DFT results

[r2SCAN+rVV10, harmonic] hexagonal K6NaAuSe3 (P6_3mc, no. 186), element: K: one-dimensional root-mean-square displacement of potassium at 298 K from r2SCAN = 0.174 Å